DFT results

| Formula | System | Method | Remark | Result |
|---|---|---|---|---|
| MgZnO2 (Pmc21) with In on 3.12% of the Mg sites (6.6×10²⁰ cm⁻³) | ordered alloy, periodic array of neutral dopants, at the undoped r2SCAN lattice, no spin-orbit coupling | r2SCAN | the same calculation in HSE06 missed its lab check | calculated change in E_g on adding as many electrons to the undoped host in jellium -0.014 eV; upward shift of the absorption onset energy (pristine host, same electron density, uniform neutralising background) 0.747 eV; optical effective mass for the same electron doping modelled by a uniform neutralising background instead of dopants 0.438 mₑ; unscreened plasma energy E_p of the undoped host with an equal conduction-electron density on a uniform positive background 1.44 eV |
| CdTe (F-43m) at a substitutional I doping level of 9.0×10²⁰ cm⁻³ (Te-site dopant fraction x = 6.25%) | periodically arranged neutral impurities, cell dimensions from r2SCAN+rVV10 for the undoped crystal, no spin-orbit interaction | HSE06 on r²SCAN geometries | this method missed its lab check | calculated change in E_g on adding as many electrons to the undoped host in jellium -0.076 eV |
| R3m InGaZnO4 with 11.1% of the Zn atoms replaced by As (1.4×10²¹ cm⁻³) | structure with Ga and Zn occupying different layers, periodically repeated neutral dopant, undoped r2SCAN lattice parameters, site symmetry 1, scalar-relativistic | r2SCAN | the same calculation in HSE06 missed its lab check; another form is close in energy, and other methods may prefer it | calculated change in E_g on adding as many electrons to the undoped host in jellium -0.002 eV; upward shift of the absorption onset energy (pristine host, same electron density, uniform neutralising background) 1.354 eV; optical effective mass for the same electron doping modelled by a uniform neutralising background instead of dopants 0.465 mₑ; unscreened plasma energy E_p of the undoped host with an equal conduction-electron density on a uniform positive background 2.01 eV |
| substitutional Ge_(1−x)Be_x (Fd-3m, x = 3.12%, [Be] = 1.4×10²¹ cm⁻³) | periodically doped with neutral impurities, r2SCAN cell parameters from before doping, excluding SOC, CB edge read at the L point | LAK on r²SCAN geometries | the same calculation in HSE06 missed its lab check | calculated ΔE_g (undoped host, same hole density, jellium background) 0.014 eV; blue shift of the absorption edge of the undoped host at the same hole concentration in jellium 1.207 eV; hole optical mass in the jellium-doped pure host at equal carrier density 0.375 mₑ; bare plasma frequency ω_p of the pristine host at equal hole density in a uniform neutralising background 3.17 eV |
| InGaZnO4:H (R3m) at a doping concentration of 4.9×10²⁰ cm⁻³ (1% of O replaced) | Ga and Zn in separate layers, periodic neutral dopants, site beside 1 Ga and 3 Zn, undoped r2SCAN lattice, no SOC | TASK on r²SCAN geometries | the same calculation in HSE06 missed its lab check | calculated change in E_g on adding as many electrons to the undoped host in jellium -0.011 eV; upward shift of the absorption onset energy (pristine host, same electron density, uniform neutralising background) 0.714 eV; optical effective mass for the same electron doping modelled by a uniform neutralising background instead of dopants 0.367 mₑ; unscreened plasma energy E_p of the undoped host with an equal conduction-electron density on a uniform positive background 1.36 eV |
| AlP (F-43m) at a substitutional Te doping level of 7.6×10²⁰ cm⁻³ (P-site dopant fraction x = 3.12%) | periodic charge-neutral doping, pristine r2SCAN lattice constants, SOC not included | HSE06 on r²SCAN geometries | this method missed its lab check | calculated change in E_g on adding as many electrons to the undoped host in jellium -0.039 eV; optical effective mass for the same electron doping modelled by a uniform neutralising background instead of dopants 0.403 mₑ; unscreened plasma energy E_p of the undoped host with an equal conduction-electron density on a uniform positive background 1.61 eV |
| cubic BN (F-43m) doped with C on 6.25% of the N sites (5.3×10²¹ cm⁻³) | periodic charge-neutral doping, pristine r2SCAN lattice constants, SOC not included | r2SCAN | the same calculation in HSE06 missed its lab check | calculated ΔE_g (undoped host, same hole density, jellium background) 0.106 eV; hole optical mass in the jellium-doped pure host at equal carrier density 0.765 mₑ; bare plasma frequency ω_p of the pristine host at equal hole density in a uniform neutralising background 3.10 eV |
| SiGe (F-43m) at a substitutional Zn doping level of 3.7×10²⁰ cm⁻³ (Ge-site dopant fraction x = 1.56%) | ordered alloy, periodically repeated neutral dopants, lattice constants fixed at the undoped r2SCAN values, no SOC | TASK on r²SCAN geometries | the same calculation in HSE06 missed its lab check | calculated ΔE_g (undoped host, same hole density, jellium background) 0.018 eV; hole optical mass in the jellium-doped pure host at equal carrier density 0.294 mₑ; bare plasma frequency ω_p of the pristine host at equal hole density in a uniform neutralising background 1.85 eV |
| crystalline ZnTe (F-43m) containing 6.25 Br_Te impurities per hundred Te sites (1.1×10²¹ cm⁻³) | periodically arranged neutral impurities, cell dimensions from r2SCAN+rVV10 for the undoped crystal, no spin-orbit interaction | LAK on r²SCAN geometries | the same calculation in HSE06 missed its lab check | calculated change in E_g on adding as many electrons to the undoped host in jellium -0.010 eV |
| GaP (F-43m) at a substitutional Mg doping level of 7.7×10²⁰ cm⁻³ (Ga-site dopant fraction x = 3.12%) | periodic charge-neutral doping, pristine r2SCAN lattice constants, SOC not included | LAK on r²SCAN geometries | the same calculation in HSE06 missed its lab check | calculated ΔE_g (undoped host, same hole density, jellium background) 0.021 eV; hole optical mass in the jellium-doped pure host at equal carrier density 0.489 mₑ; bare plasma frequency ω_p of the pristine host at equal hole density in a uniform neutralising background 1.48 eV |
| SnO2 (tetragonal, P42/mnm) with 2.08% As occupancy of the Sn site (5.7×10²⁰ cm⁻³) | periodic charge-neutral doping, pristine r2SCAN lattice constants, SOC not included | r2SCAN | the same calculation in HSE06 missed its lab check | calculated change in E_g on adding as many electrons to the undoped host in jellium -0.003 eV; upward shift of the absorption onset energy (pristine host, same electron density, uniform neutralising background) 1.026 eV; optical effective mass for the same electron doping modelled by a uniform neutralising background instead of dopants 0.344 mₑ; unscreened plasma energy E_p of the undoped host with an equal conduction-electron density on a uniform positive background 1.52 eV |
| HfS2(P-3m1):N_S 5.56%, 1.7×10²¹ cm⁻³ | neutral dopants periodically arranged in the layered bulk, cell fixed to the undoped r2SCAN+rVV10 one, spin-orbit interaction omitted | HSE06 on r²SCAN+rVV10 geometries | this method missed its lab check | calculated ΔE_g (undoped host, same hole density, jellium background) -0.019 eV; hole optical mass in the jellium-doped pure host at equal carrier density 0.796 mₑ; bare plasma frequency ω_p of the pristine host at equal hole density in a uniform neutralising background 1.69 eV |